Computed values

With PET-OMat-S (machine-learned potential), we obtain for Cl3K2Na (I4/mmm) a formation energy of -2.02 eV per atom.
Calculations on SnTi (P6_3/mmc) with HSE06 hybrid DFT yield a formation energy of -0.15 eV per atom.